Pt2Si2S3O3 (Cm) / GGA-PBEsol (remark: doubtful: it includes the strain energy of another functional's geometry) / formation energy: -1.05 eV per atom
ZrPbO4 (Cmmm) / vdW-DF-cx / formation energy: -2.22 eV per atom
LiAgS (F-43m) / MACE-MPA-0 (machine-learned potential) / formation energy: -0.50 eV per atom
Li3LuAs2 (P-3m1) / GGA-PBEsol / formation energy: -0.97 eV per atom
GeHf3C3Sn (Amm2) / r2SCAN meta-GGA / formation energy: 0.15 eV per atom
Au2CuAgIn8 (I4/mmm) / BLYP / formation energy: -0.10 eV per atom
Sr2In2O5 (C2/m) / GGA-PBEsol / formation energy: -2.14 eV per atom
In2AlP2As (Cm) / HSE06 hybrid DFT (remark: doubtful: it includes the strain energy of another functional's geometry) / formation energy: -0.45 eV per atom
Ni2CuIn (Fm-3m) / SevenNet-0 (machine-learned potential) / formation energy: -0.07 eV per atom
InB2NSb2 (Cm) / HSE06 hybrid DFT / formation energy: 0.24 eV per atom
VCu3 (Pm-3m) / RPA@PBEsol (remark: doubtful: it includes the strain energy of another functional's geometry) / formation energy: 0.24 eV per atom
LuHfN (P-6m2) / rMS-RPBEl / formation energy: -1.01 eV per atom
NiBiSe (Pmn21) / SevenNet-0 (machine-learned potential) / formation energy: -0.23 eV per atom
Ag3VS3Se (R3m) / GGA-PBEsol / formation energy: -0.37 eV per atom
BaYLiAg (I4/mmm) / WC (remark: doubtful: it includes the strain energy of another functional's geometry) / formation energy: -0.07 eV per atom
Zr2VC3 (Immm) / r2SCAN meta-GGA / formation energy: -0.76 eV per atom
TiSnS3Se (C2/m) / PET-OMAD-S (machine-learned potential) / formation energy: -0.79 eV per atom
HfPtPdCu (I-4m2) / HSE06 hybrid DFT / formation energy: -0.89 eV per atom
Sr2ThAg2S5 (C2/m) / MACE-MPA-0 (machine-learned potential) / formation energy: -1.48 eV per atom
Au2CuZn4 (R-3m) / DFT-LDA (remark: doubtful: it includes the strain energy of another functional's geometry) / formation energy: -0.07 eV per atom
K3MgCdBiO6 (C2) / DFT-LDA (remark: doubtful: it includes the strain energy of another functional's geometry) / formation energy: -1.65 eV per atom
purple plague (AuAl2) / PET-OMat-S (machine-learned potential) / formation energy: -0.44 eV per atom; vs lab value: formation enthalpy -30.2 kcal/mol (298 K)
ZrPt3S8 (P-3m1) / PET-OMat-S (machine-learned potential) (remark: doubtful: it includes the strain energy of another functional's geometry) / formation energy: -0.66 eV per atom
Lu3GaSiGe3O14 (C2/m) / GGA-PBEsol / formation energy: -2.57 eV per atom
Zn2PbGeP4 (I-4) / SevenNet-l3i5+D3(BJ) (machine-learned potential) / formation energy: -0.06 eV per atom
K2PbGeBr6 (R3) / DFT-LDA (remark: doubtful: it relaxed to a cell whose proportions differ from the given one's by over 8%) / formation energy: -1.44 eV per atom
Sn5Ge2Si3 (Imm2) / SG4 (remark: doubtful: it includes the strain energy of another functional's geometry) / formation energy: 0.12 eV per atom
Au2InCuSb2 (R3m) / DFT-LDA (remark: doubtful: it includes the strain energy of another functional's geometry) / formation energy: 0.01 eV per atom
ScZr3Ge2 (P-4m2) / GGA-PBEsol / formation energy: -0.71 eV per atom
TaNbWMo (P4mm) / r2SCAN+SOC / formation energy: -0.12 eV per atom
K4CdN2 (R-3m) / GGA-PBEsol / formation energy: 0.24 eV per atom
MgTi3C (Pm-3m) / GGA-PBEsol / formation energy: -0.37 eV per atom